Computed values

[r2SCAN on HSE06 geometries] cubic diamond (carbon), Cl_C defect, charge -2, spin 1/2, about Cs symmetry, nucleus: C with 4 C at 1.54 to 1.56 Å, 2.55 Å from the atom with the most spin, mean of 2 alike: integrated spin magnetization in the atom's Voronoi volume = 0.010 electrons
[rev-vdW-DF2//r2SCAN+rVV10] amorphous Al2O3 with 7.2 F per nm², reaction Al* + F* + Si(CH3)3(OCH3)(g) → Al(OCH3)* + SiF(CH3)3(g) at a top Al atom (originally bonded to 2 O and 2 F), 1.11 nm² cell (remark: not checked against measurements; one patch of a glass that a learned potential made; the surface is metastable, as it has a lower form): ligand uptake energy (negative = exothermic) = -0.35 eV
[PBEsol + defect scattering theory] Al3Lu (space group Pm-3m), Lu_Al defect (remark: not checked against measurements): specific residual resistivity (dilute limit) = 18.6 μΩ cm per at.%
[transition-state theory on r2SCAN+rVV10] clean Si(001)-2×1, reaction GeH3SiH3(g) → GeH3* + SiH3* (dissociative adsorption; the two halves go to opposite ends of two neighbouring dimers) at whichever two nearby dimer atoms give the lowest path (bare Si and bare Si), 2.36 nm² cell (remark: this method missed its lab check on barriers; other bonds change too): log10 of the rate coefficient in s⁻¹ for crossing the barrier out of the adsorbed state at 800 °C = 10.7, log10 of the rate coefficient in s⁻¹ for crossing the barrier out of the adsorbed state at 1000 °C = 11.0
[DFT (PBEsol)] Au self-diffusion along the Σ11 (113)[1-10] symmetric tilt grain boundary in fcc Au (remark: the same calculation in r2SCAN missed its lab check; may depend on the cell's width): activation energy for Au self-interstitial migration along [1-10] = 0.33 eV, activation energy for Au self-interstitial migration along [33-2] = 0.33 eV
[DFT (r2SCAN)] zinc-blende GaP (space group F-43m), Li on Ga's site, in its lowest form at each charge (remark: not checked against measurements): isotropic elastic dipole in charge state -2 with the Fermi level at the VBM (positive for lattice expansion) = 0.0 eV
[DFT (r2SCAN)] interstitial H in non-crystalline In-Zn oxide of metal ratio In:Zn = 2:1, 168-atom sample no. 5, Fermi level at the conduction band minimum, against ½H2 (remark: a learned potential made the glass; not checked against measurements; the trap may ionise in a larger cell; includes a lasting rearrangement of the glass): formation energy of a hydroxyl with two nearby trapped electrons at the most stable site in charge state -1 = 0.55 eV
[HSE06 on r2SCAN+rVV10 geometries] wurtzite GaN alloyed with Lu at 16.7% of the cation sites, (0001) film at -2% biaxial strain, one quasi-random Ga40Lu8N48 cell, lowest unconstrained path found for polarization reversal in 48 formula units (remark: not checked against measurements): polarization switching barrier = 96.0 meV per formula unit
[r2SCAN on r2SCAN+rVV10 geometries] organosilicate glass (SiCOH) with CH3/Si = 1/3 (Si30C10O55H30 model), reaction Si-O + HF → Si-F + H-O of one molecule with one Si-O bond, at one 1.63 Å bond picked for a low transition state, with the attacked Si bonded to 4 O, and the leaving O to 2 Si at an angle of 127° to the bond (remark: the same calculation in r2SCAN+rVV10 missed its lab check on reaction energies; the glass is a bond-switching model): energy of the product minus that of the free molecule plus the empty glass = -0.48 eV
[DFT (r2SCAN)] non-crystalline Ga-Zn oxide of metal composition Ga:Zn = 1:2, O atom (bonded to 1 Ga and 3 Zn; 3.18 Å from the defect) at an O vacancy holding one H (charge -1; as H on metal; the missing O was bonded to 4 Zn; nearest metals Zn at 1.6 Å, Zn at 1.8 Å, Zn at 1.9 Å, Zn at 2.1 Å and Zn at 2.9 Å) (remark: such values missed their lab check; a learned potential made the glass; it may ionize in a larger cell; metals trap two of the electrons, and in HSE06 such forms are almost never as stable as charge +1; the sign means little, as η is near 1): ¹⁷O QCC (C_Q) = 3.18 MHz, quadrupolar asymmetry = 0.92
[r2SCAN+rVV10] a-HfO2 with an OH site density of 6.7 sites/nm², reaction C11H19O2* + H* → Hthd at a full inhibitor layer of 2,2,6,6-tetramethyl-3,5-heptanedione (enol) (bound by Hthd + OH* → C11H19O2* + H2O; 1.7 per nm²), 1.19 nm² cell (remark: one patch of a glass that a learned potential made): QTAIM charge of the reacting Hf atom at the transition state = 2.71 e, QTAIM charge of the reacting H atom at the transition state = 0.67 e
[r2SCAN-D4/SMD//B3LYP-D4 with no outer waters and a literature proton hydration energy] H⁺ release from [Ru(NH2OH)2(H2O)4]³⁺ to form [Ru(NH2OH)2(OH)(H2O)3]²⁺ in aqueous solution, ligand, in any protonation state: hydroxylamine (remark: the same calculation in ωB97M-V/SMD missed its lab check; the method's mean absolute error on like measurements is 4.0 log units): pK_a at 25 °C = -6.3
[DFT (r2SCAN)] layered hexagonal (held flat) AlN with B on 8.33% of the cation sites, clamped to the wurtzite phase's (0001) plane at +2% biaxial strain, one quasi-random Al44B4N48 cell (remark: not checked against measurements): energy referenced to the wurtzite film = 289.8 meV per formula unit
[r2SCAN+SOC] YCoC2 (space group Amm2), r2SCAN structure, axes a < b < c: ρλ along the a axis at constant λ = 21.6 ×10⁻¹⁶ Ω m², ρ₀λ product along b (constant mean free path approximation) = 32.9 ×10⁻¹⁶ Ω m², ρ₀λ product along c (constant mean free path approximation) = 33.9 ×10⁻¹⁶ Ω m², resistivity-mean free path product ρλ in the constant-λ approximation (from the orientationally averaged conductivity) = 28.2 ×10⁻¹⁶ Ω m²
[DFT (r2SCAN)] BaTiO3 (space group P4mm), tetragonal perovskite structure, in shear on (010) along [100], other stresses relaxed (remark: in r2SCAN the structure is unstable, or nearly so, even before it's strained): stored elastic energy under 21% shear deformation = 232.8 meV/atom, stored elastic energy under 22.8% shear deformation = 275.6 meV/atom
[r2SCAN + a Boltzmann size-effect model] LaNi2Si (space group R-3m), (10-11) top surface, current in that plane and perpendicular to [-12-10], single crystal with fully diffuse surfaces (remark: not checked against measurements; its bulk resistivity comes from a calculation that missed its lab check): resistivity of a 5 nm wide square wire at 295 K = 92.9 uOhm cm, resistivity of a 10 nm wide square wire at 295 K = 69.5 uOhm cm, resistivity of a 20 nm wide square wire at 295 K = 56.9 uOhm cm
[RPBE ΔSCF on r2SCAN+rVV10 geometries] uncovered (110) face of tungsten, Hf atom (in C10H10Hf; bonded to 8 C, and to 4 W of the surface) of reacted HfCp2Me2 (split into C10H10Hf (on W) and 2 × CH3 (on W)), coverage 0.88 per nm² (remark: its lab check passed, but had no case like this; its calibration, in a metal, may not carry over; other products may be lower; less sure for a transition metal in a compound): Hf 4f7/2 core-level binding energy (CLBE, Fermi-level reference, aligned to one measured peak) = 14.73 eV
[RPBE//rev-vdW-DF2] loss of a C atom from CH3CC* to the Ir(111) surface, leaving CH3C* + C* (remark: not checked against measurements): Δ_rE for separately adsorbed species = -0.67 eV
[PBE0-D3(BJ)//ωB97X-D3(BJ)] gas-phase dissociative ionization e⁻ + Ni(CO)3(CNMe) → Ni(CO)2(CNMe) + CO⁺ + 2 e⁻, CNMe: methyl isocyanide (remark: not checked against measurements): thermochemical threshold E_th(0 K) = 15.09 eV
[harmonic transition-state theory on rev-vdW-DF2] reaction Ni(acac)2* → Ni(CH3C(O)CC(CH3)O)(acac)* + H* on Al/Ni-terminated NiAl(110) precovered with 1.2 acac per nm², 1.64 nm² cell, acac: acetylacetonate (remark: this method missed its lab check on clean surfaces' barriers; may be too fast, as any rise to the separated fragments isn't counted): log₁₀ of the forward rate constant k_f (s⁻¹) at 200 °C = -4.5, log₁₀ of the forward rate constant k_f (s⁻¹) at 300 °C = -1.8, log₁₀ of the forward rate constant k_f (s⁻¹) at 400 °C = 0.1
[DFT (r2SCAN)] B20 PtAl (space group P213) (remark: not checked against measurements): Al-s fraction of the projected DOS at the Fermi energy = 7 %, Al p-state weight in the summed PDOS at E_F = 45 %, percentage Al d character of the projected density of states at the Fermi level = 1 %, Pt-s fraction of the projected DOS at the Fermi energy = 5 %, Pt p-state weight in the summed PDOS at E_F = 5 %, percentage Pt d character of the projected density of states at the Fermi level = 38 %
[r2SCAN+rVV10] Ce-doped t-HfO2 (P42/nmc) at 6.25% of cation sites, with dopants filling successive neighbouring cation planes perpendicular to the polar-phase b axis, stress-free, Hf30Ce2O64 cell: pseudocubic lattice parameter, shortest axis = 5.070 Å, intermediate-length cell edge in the pseudocubic setting = 5.072 Å, longest edge of the pseudocubic cell = 5.195 Å
[DFT (LDA)] scandium- and molybdenum-doped TiO2 anatase (2 Sc and 1 Mo in place of titanium in 16 formula units), lowest arrangement found, stress-free, space group P-4m2, the ideal anatase cell's axes a ≤ b, single domain at 0 K and fixed strain (remark: the same calculation in r2SCAN+rVV10 missed its lab check; the soft mode is very sensitive to the pseudopotentials): effective dielectric constant along the b axis over a ±1 MV/cm field range = 56.6, field-induced polarization along b at 1 MV/cm = 4.92 μC/cm2, stored energy density U under an electric field of 1 MV/cm along b = 2.36 J/cm³
[RPBE//rev-vdW-DF2] reaction Ti(C6H6)2(g) + AlH3(N(CH3)3)(g) → TiAl(s) + 11/6 C6H6(g) + N(CH3)3(g) + CH4(g) (remark: this method missed its lab check, putting depositions too far uphill): electronic energy change of the reaction, ΔE = -2.62 eV, free energy change of the reaction at 200 °C, 1 bar of each gas = -3.60 eV, free energy change of the reaction at 300 °C, 1 bar of each gas = -3.84 eV, free energy change of the reaction at 400 °C, 1 bar of each gas = -4.08 eV